Calculated properties

| crystal | space group | case | functional | remark | result |
|---|---|---|---|---|---|
| zinc-blende ZnS | - | B-for-Zn substitution, atoms exchanged with reservoirs of the pure elements | HSE06 hybrid DFT | not checked against measurements | defect formation energy at mid-gap 2.20 eV; stable charge state q at midgap EF 1 e; energy of formation for net charge +1 with the electron chemical potential at the VBM 0.51 eV; energy of formation for net charge 0 with the electron chemical potential at the VBM 3.69 eV; energy of formation for net charge -1 with the electron chemical potential at the VBM 6.95 eV |
| ferroelectric LiTaO3 | R3c | Nb on Li's site, with the pure elements as reservoirs | HSE06 hybrid DFT | a hybrid suits this metal reservoir poorly; not checked against measurements | defect formation energy at mid-gap -2.67 eV; stable charge state q at midgap EF 4 e; energy of formation for net charge +4 with the electron chemical potential at the VBM -13.52 eV; energy of formation for net charge +3 with the electron chemical potential at the VBM -9.74 eV; energy of formation for net charge +2 with the electron chemical potential at the VBM -5.46 eV; energy of formation for net charge +1 with the electron chemical potential at the VBM -1.03 eV |
| HfZrO4 (HZO) | P-1, triclinic | Pd interstitial, ordered alloy, under the most favorable growth conditions for the defect, Δμ_Pd = 0 eV relative to the elemental phase | r2SCAN with HSE06 band edges | a lower state may be missing; not checked against measurements | defect formation energy at mid-gap 3.45 eV |
| rutile germanium oxide | P4_2/mnm, tetragonal | K interstitial, atoms exchanged with reservoirs of the pure elements | HSE06 hybrid DFT | a lower state may be missing; not checked against measurements | defect formation energy at mid-gap 6.56 eV; stable charge state q at midgap EF 1 e; energy of formation for net charge +1 with the electron chemical potential at the VBM 4.67 eV |
| Si2CN4 (silicon carbodiimide nitride) | Aea2, orthorhombic | W-for-Si substitution, atoms exchanged with reservoirs of the pure elements | r2SCAN with HSE06 band edges | not checked against measurements | defect formation energy at mid-gap 4.69 eV; stable charge state q at midgap EF 0.00 e |
| luzonite-type Ga3AlAs4 | - | Pd-for-Al substitution, ordered compound, μi set to the pure elements | r2SCAN with HSE06 band edges | not checked against measurements | defect formation energy at mid-gap 2.37 eV; stable charge state q at midgap EF -1 e |
| magnesium cadmium telluride Mg3CdTe4 | P-43m, cubic | In-for-Cd substitution, ordered compound, μi set to the pure elements | HSE06 hybrid DFT | not checked against measurements | defect formation energy at mid-gap 0.42 eV; stable charge state q at midgap EF 1 e; energy of formation for net charge +1 with the electron chemical potential at the VBM -0.95 eV; energy of formation for net charge 0 with the electron chemical potential at the VBM 1.25 eV; energy of formation for net charge -1 with the electron chemical potential at the VBM 3.52 eV |
| magnesium zinc selenide MgZn7Se8 | F-43m, cubic | K interstitial, ordered compound, μi set to the pure elements | HSE06 hybrid DFT | a lower state may be missing; not checked against measurements | defect formation energy at mid-gap 1.34 eV; stable charge state q at midgap EF 1 e; energy of formation for net charge +1 with the electron chemical potential at the VBM 0.09 eV |
| 2H-MoSe2 | P63/mmc | I on Se's site, with the pure elements as reservoirs | r2SCAN+rVV10 with HSE06 band edges | not checked against measurements | defect formation energy at mid-gap 1.69 eV; stable charge state q at midgap EF 1 e |
| alpha-bismuth(III) telluride | - | Mn-for-Bi substitution, atoms exchanged with reservoirs of the pure elements | r2SCAN+rVV10 with HSE06 band edges | not checked against measurements | defect formation energy at mid-gap -0.32 eV; stable charge state q at midgap EF -1 e |
| wurtzite cadmium selenide | - | K interstitial, atoms exchanged with reservoirs of the pure elements | r2SCAN+rVV10 with HSE06 band edges | a lower state may be missing; not checked against measurements | defect formation energy at mid-gap -1.21 eV; stable charge state q at midgap EF 1 e |
| GaAl3P4 | P-43m | Re on Al's site, an ordered alloy, with the pure elements as reservoirs | r2SCAN with HSE06 band edges | not checked against measurements | defect formation energy at mid-gap 3.31 eV; stable charge state q at midgap EF 0.00 e |
| Al8SbAs7 | F-43m, cubic | W-for-Al substitution, ordered alloy, 16e Wyckoff site, As3Sb1 coordination, average bond length 2.49 Å, chemical potentials of the pure elements | r2SCAN with HSE06 band edges | not checked against measurements | defect formation energy at mid-gap 3.69 eV; stable charge state q at midgap EF 1 e |
| Al7BN8 | Cm | interstitial Ar, an ordered alloy, with the pure elements as reservoirs | r2SCAN with HSE06 band edges | a lower state may be missing; not checked against measurements | defect formation energy at mid-gap 8.09 eV; stable charge state q at midgap EF 0.00 e |
| gallium aluminum arsenide Ga7AlAs8 | F-43m, cubic | O interstitial, ordered compound, μi set to the pure elements | HSE06 hybrid DFT | a lower state may be missing; not checked against measurements | defect formation energy at mid-gap -1.38 eV; stable charge state q at midgap EF 0.00 e; energy of formation for net charge 0 with the electron chemical potential at the VBM -1.38 eV; energy of formation for net charge -2 with the electron chemical potential at the VBM 1.37 eV |
| ZrSiO4 (zirconium orthosilicate) | I4_1/amd, tetragonal | Ce-for-Si substitution, atoms exchanged with reservoirs of the pure elements | rev-vdW-DF2 with HSE06 band edges | not converged with the cell's size; not checked against measurements | defect formation energy at mid-gap 2.50 eV; stable charge state q at midgap EF 0.00 e |
| GaSb (gallium antimonide) | - | Re-for-Ga substitution, atoms exchanged with reservoirs of the pure elements | r2SCAN+rVV10 with HSE06 band edges | an unsure finite-size correction; not checked against measurements | defect formation energy at mid-gap 3.44 eV; stable charge state q at midgap EF 0.00 e |
| zinc-blende cadmium(II) sulfide | - | Br-for-S substitution, atoms exchanged with reservoirs of the pure elements | r2SCAN with HSE06 band edges | not checked against measurements | defect formation energy at mid-gap -0.43 eV; stable charge state q at midgap EF 1 e |
| MgAl2O4 spinel | Fd-3m | Ca on Mg's site, with the pure elements as reservoirs | rev-vdW-DF2 with HSE06 band edges | not checked against measurements | defect formation energy at mid-gap 0.69 eV; stable charge state q at midgap EF 0.00 e |
| magnesium zinc oxide MgZnO2 | Pmc2_1, orthorhombic | Li interstitial, ordered compound, μi set to the pure elements | HSE06 hybrid DFT | a lower state may be missing; not checked against measurements | defect formation energy at mid-gap -1.30 eV; stable charge state q at midgap EF 1 e; energy of formation for net charge +1 with the electron chemical potential at the VBM -3.23 eV |
| rhombohedral LaAlO3 | R-3c | Au on La's site, with the pure elements as reservoirs | r2SCAN with HSE06 band edges | not checked against measurements | defect formation energy at mid-gap 10.08 eV; stable charge state q at midgap EF -2 e |
| rock-salt PbSe | Fm-3m | Nb on Pb's site, with the pure elements as reservoirs | HSE06 hybrid DFT | a hybrid suits this metal reservoir poorly; not checked against measurements | defect formation energy at mid-gap 0.02 eV; stable charge state q at midgap EF 2 e; energy of formation for net charge +3 with the electron chemical potential at the VBM -1.04 eV; energy of formation for net charge +2 with the electron chemical potential at the VBM -0.70 eV; energy of formation for net charge +1 with the electron chemical potential at the VBM -0.17 eV |
| zircon-type hafnium orthosilicate | - | Pd interstitial, atoms exchanged with reservoirs of the pure elements | rev-vdW-DF2 with HSE06 band edges | a lower state may be missing; not checked against measurements | defect formation energy at mid-gap 5.35 eV; stable charge state q at midgap EF 0.00 e |
| gallium aluminum antimonide GaAlSb2 | P-4m2, tetragonal | C interstitial, ordered compound, μi set to the pure elements | r2SCAN+rVV10 with HSE06 band edges | a lower state may be missing; not checked against measurements | defect formation energy at mid-gap 3.99 eV; stable charge state q at midgap EF 0.00 e |